First-principles data

Task: estimate the r2SCAN result for RbCl2F in No. 8.
Answer: mean electron mass 1.21 electron masses